At the HSE06-D3//r²SCAN+rVV10 level, atomic N on H/Si(100)-(2×1) with a single H bonded to every dimer atom (coverage 0.85 per nm²) (remark: not checked against measurements; the gap nearly closes, so it's sensitive to the cell and method; a bond of the surface opens) shows an E_slab+ads − E_slab − E_ads,free of -4.42 eV and a binding energy relative to ½ N2 (negative = more stable than ½ N2) of 0.49 eV.

At the r²SCAN+rVV10 level, the reaction Si-N + NH3 → Si-NH2 + H-N of one molecule with one Si-N bond in hydrogenated amorphous silicon carbonitride (SiCN:H) with 39% H (modelled as Si36N22C28H54) (at one 1.77 Å bond picked as typical, with the attacked Si bonded to 1 N and 3 C, and the leaving N to 3 Si at angles of 113° and 119° to the bond) (remark: not checked against measurements; the glass is a bond-switching model) shows an energy of the unreacted molecule adjacent to the bond vs. the isolated molecule and guest-free glass of -0.43 eV.

At the r²SCAN+rVV10 level, one Kr atom in Al2O3 with an amorphous structure (at one cell's bottleneck, in a ring of 6 Al and 6 O atoms, centred 1.17 Å from the nearest atom of the undisturbed glass, closest contact Kr to Al 2.39 Å, at the transition state) (remark: a learned potential made the glass; bonds of the glass change; a lower path may be missing) shows a Bader effective charge of krypton of -0.08 e, a displacement of the most displaced atom of the amorphous host of 1.51 Å, an E_strain (glass) of 4.01 eV and a ΔE_strain remaining in the host after gas removal of 0.30 eV.

At the optB88-vdW//rev-vdW-DF2 level, N2H4* on Ir(111) (remark: the same calculation in rev-vdW-DF2 missed its lab check) shows a chemisorption or physisorption energy (negative if bound) of -1.65 eV and a formation energy ΔE_f with respect to gaseous NH3 and H2 of 0.24 eV.

At the GGA-PBEsol level, the S-vacancy pair (SSi–VSi) in 4H-SiC (in the lowest form on its migration path) (remark: a rival form or path lies close; not checked against measurements) shows a relaxation volume in charge state -2 with the Fermi level at the valence band maximum of -2.3 Å³ and a relaxation volume in charge state -2 with the Fermi level at the conduction band minimum of -2.6 Å³.

According to PW6B95-D3(BJ)//ωB97X-D3(BJ), the gas-phase protolysis Ni(tmeda)Cl2 + N2H4 → Ni(NH2NH)(tmeda)Cl + HCl (tmeda: tetramethylethylenediamine) (remark: the same calculation in ωB97M-V missed its lab check on transition metals' reaction enthalpies; a ground state's spin is unsure) has a ΔH of reaction at 298 K of 136.9 kJ mol⁻¹.

At the r²SCAN molecular dynamics level, a recoiling Mg atom in MgO in Fm-3m (bonded to 6 O, 184-atom cell at 0 K, kicked about 3° off [100], 3° from pointing at a bonded neighbour, on a line that passes 0.1 Å from the O atom 2.1 Å ahead) (remark: this method missed its lab check in oxides; from the kinematics of one head-on collision with a free atom) shows an E_min of H ions to transfer E_d (any surviving defect) of 732 eV, an E_min of He ions to transfer E_d (any surviving defect) of 231 eV, an E_min of B ions to transfer E_d (any surviving defect) of 131 eV, an E_min of F ions to transfer E_d (any surviving defect) of 114 eV, an E_min of Ar ions to transfer E_d (any surviving defect) of 119 eV and an E_min of As ions to transfer E_d (any surviving defect) of 151 eV.

According to r²SCAN, wurtzite Ga0.75Sc0.25N with 2.08% La on the cation sublattice (stress-free, one quasi-random Ga35Sc12LaN48 cell, uniform polarization reversal through the layered hexagonal structure) (remark: the same calculation in r2SCAN+rVV10 missed its lab check; real films switch at far lower fields) has an intrinsic switching field from the maximum slope of the energy path, forward of 26.6 MV/cm and an E_c (intrinsic, max. path slope, backward) of 26.9 MV/cm.

At the RPBE//rev-vdW-DF2 level, ZrF4 in P2_1/c, No. 14 (remark: not checked against measurements) shows a free energy of formation at 200 °C from solid zirconium and F2 gas at 1 bar, with harmonic phonons of -3.202 eV/atom, a free energy of formation at 300 °C from solid zirconium and F2 gas at 1 bar, with harmonic phonons of -3.135 eV/atom and a free energy of formation at 400 °C from solid zirconium and F2 gas at 1 bar, with harmonic phonons of -3.068 eV/atom.

According to transition-state theory on r²SCAN+rVV10, the reaction Ru(tmm)(CO)3 → Ru(tmm)(CO)2* + CO* (Ru(tmm)(CO)3 = tricarbonyl(trimethylenemethane)ruthenium) at a full inhibitor layer of pivalic acid (bound by tBuCOOH → C5H9O2* + ½ H2; 3.9 per nm²) on bare TiN(100) (1.78 nm² cell, gas at 10 Pa) (remark: not checked against measurements; from a constrained structure, not a true saddle; its electronic state is in doubt; the reference layer relaxed to a lower form; with estimated vibrations) has an Arrhenius E_a of the reaction from the adsorbed state at 250 °C of 5.75 eV, a log10 of the frequency factor for reaction of the adsorbed molecule in s⁻¹ at 250 °C of 11.3 and a log k (base 10, k in s⁻¹) for the surface reaction from the adsorbed state at 250 °C of -44.1.

At the r²SCAN level, N on As's site in zinc-blende InAs in F-43m (neutral) (remark: the host's gap nearly or wholly closes in this functional) shows a N self-force constant (same in all directions) of 9.9 eV/Å².

According to HSE06 on r²SCAN geometries, an O atom (bonded to 3 In and 1 Zn; 2.88 Å from the defect) at interstitial H (charge -1; as H on metal; nearest metals In at 1.7 Å, In at 3.1 Å, In at 3.3 Å, Ga at 3.6 Å and Zn at 3.7 Å) in amorphous multicomponent oxide with In, Ga and Zn cations in a mole ratio of 3:1:2 (remark: such values missed their lab check; a learned potential made the glass; usually not the lowest form at this charge; the sign means little, as η is near 1) has an electric quadrupole coupling constant C_Q of the O-17 nucleus of -1.98 MHz.

According to r²SCAN, RhAl in Pm-3m, No. 221 has a Bader charge of Rh (on the site beside 8 Al and 6 Rh) of -2.07 e and a Bader charge of Al (on the site beside 8 Rh and 6 Al) of 2.07 e.

According to r²SCAN+rVV10, butyl(dimethylamino)dimethylsilane adsorbed on bare Ru(0001) (1.01 nm² cell) (remark: crowded by its periodic images) has a d(N_ads–Ru_surf), shortest of 2.33 Å, a percentage elongation of the most stretched Si-N bond of the adsorbate of 5 % and a net Bader charge on the adsorbed molecule of -0.02 e.

According to HSE06 ΔSCF on r²SCAN+rVV10 geometries, an Al atom (bonded to 4 C) of intact adsorbed Al2Me6 on (101) surface of α-cristobalite SiO2 with a single-silanol density of 4.9 nm⁻² (coverage 0.61 per nm²) (remark: not checked against measurements; partly dissociated, with a bond stretched by over 18%) has a core-level Al 2p3/2 binding-energy shift (relative to Al bonded to 4 C in gaseous Al2Me6) of -0.83 eV.

According to r²SCAN+rVV10, a surface Ni atom (bonded to 6 Si, and to N of the adsorbate; 1.7 Å below the adsorbate-free surface's top heavy atom) beside adsorbed atomic N on clean NiSi(010) (Pnma setting, b the shortest axis) (coverage 0.89 per nm²) (remark: the thin slab distorts; the surface is metastable, as it has a lower form) has a smallest bonded Ni–Si distance of 2.24 Å, a max. Ni-Si bond distance of 2.58 Å and a length of the Ni-N bond to the adsorbed species of 2.26 Å.